Computed values

PBEsol predicts that a titanium-for-niobium substitution (Ti_Nb) (next to 4 Nb and 8 Pt) in Nb₄RhPt₃ in #123 (site fraction 1/16) has a DOS within ~0.4 eV of E_F of 0.700 states/eV per atom.
r2SCAN+SOC gives a neutral missing tin atom (v_Sn) (site 2 of 3) in Ba₂Au₃Sn₄As in #115 (calculated in a cell of 30 atoms) a DOS within ~0.4 eV of E_F of 0.395 states/eV per atom.
vdW-DF2 predicts that Pb substituting for Si (5-fold site) in CaCu4Si3 in P4/mmm (1 in 12) has a DOS within ~0.4 eV of E_F of 0.345 states/eV per atom.
HISS gives O substituting for N (site 1 of 5) in Hf7ZrC3N5 in P3m1 (20% O) a DOS within ~0.4 eV of E_F of 0.198 states/eV per atom.
r2SCAN+rVV10 gives a neutral indium-on-gold antisite defect (In_Au) in Au₂In₃Sn in #115 (calculated in a cell of 24 atoms) a DOS within ~0.4 eV of E_F of 0.330 states/eV per atom.
HSE06 gives Ba₂SrPd₉ in #12 (remark: doubtful: the average over energy may be far from the value at the Fermi level itself, and can even change the other way) a DOS within ~0.4 eV of E_F of 0.547 states/eV per atom.
HSE06 gives a calcium-for-lanthanum substitution (Ca_La) in LaCu₂Zn₄ in #139 (site fraction 1/4) a DOS within ~0.4 eV of E_F of 0.262 states/eV per atom.
rMGGAC gives Li₄Pt₃Si in #155 a DOS within ~0.4 eV of E_F of 0.254 states/eV per atom.
optB86b-vdW predicts that a bromine-for-sulfur substitution (Br_S) (site 3 of 7) in TaMo₃S₇Se in #156 (site fraction 1/28) has a DOS within ~0.4 eV of E_F of 0.140 states/eV per atom.
HSE06 predicts that C substituting for P (3-fold site) in AlB2N2P in P3m1 (25% C) has a DOS within ~0.4 eV of E_F of 0.062 states/eV per atom.
r2SCAN predicts that an indium-for-silver substitution (In_Ag) (next to 1 Ag and 11 Pt) in Pt₁₃Ag₃ in #38 (site fraction 1/6) has a DOS within ~0.4 eV of E_F of 1.084 states/eV per atom.
PBEsol gives ordered Mg₀.₅Cd₂.₅Y₄Ag in #139 a DOS within ~0.4 eV of E_F of 0.940 states/eV per atom and a mixing enthalpy with respect to P4/mmm Mg₃Y₄Ag and P4/mmm Cd₃Y₄Ag of -1.392 meV atom⁻¹.
MN15-L predicts that a rhenium-for-aluminum substitution (Re_Al) in Ti₃AlC in #166 (site fraction 1/7) has a DOS within ~0.4 eV of E_F of 0.514 states/eV per atom.
SOGGA11 predicts that Cu substituting for Mn in V6MnIn in Pm-3 (1 in 4) has a DOS within ~0.4 eV of E_F of 1.099 states/eV per atom.
HSE06 gives a titanium-for-hafnium substitution (Ti_Hf) in ScHfZr₆ in #38 (site fraction 1/4) a DOS within ~0.4 eV of E_F of 0.598 states/eV per atom.
r2SCAN gives a palladium-for-ruthenium substitution (Pd_Ru) in CaRuRhC₂ in #119 (site fraction 1/5) a DOS within ~0.4 eV of E_F of 0.290 states/eV per atom.
BEEF-vdW gives a neutral missing palladium atom (v_Pd) (10-fold site) in Ti₃Co₂Pd₂As₄ in #6 (calculated in a cell of 33 atoms) a DOS within ~0.4 eV of E_F of 0.706 states/eV per atom.
HSE06+D3(BJ) gives ordered PtS₀.₆SeTe₀.₄ in #156 a DOS within ~0.4 eV of E_F of 0.141 states/eV per atom.
PBEsol predicts that a cadmium-for-tungsten substitution (Cd_W) in ε-W₂C (site fraction 1/18) has a DOS within ~0.4 eV of E_F of 0.484 states/eV per atom.
r2SCAN gives Fe3Rh4Cu in P4/mmm a DOS within ~0.4 eV of E_F of 0.552 states/eV per atom, a spin polarization ratio near the Fermi energy of -27.45 % and a maximum site-projected spin moment of 3.460 Bohr magnetons.
HSE06 gives a neutral hydrogen interstitial (Hᵢ) in La₆TaO₁₂ in #148 (calculated in a cell of 38 atoms) a DOS within ~0.4 eV of E_F of 0.604 states/eV per atom.
vdW-DF2 gives YScGe₄ in #13 a DOS within ~0.4 eV of E_F of 0.412 states/eV per atom.
PBEsol predicts that Ru₂Co₃NiAl₆ in #47 has a DOS within ~0.4 eV of E_F of 0.474 states/eV per atom.
Experiment gives MnCo2Sn (Fm-3m) an ordered moment of 3.6 μB (L2_1, for Mn). LDA predicts that MnCo2Sn in Fm-3m has a DOS within ~0.4 eV of E_F of 0.508 states/eV per atom, a spin polarization ratio near the Fermi energy of 31.37 % and a maximum site-projected spin moment of 2.981 Bohr magnetons.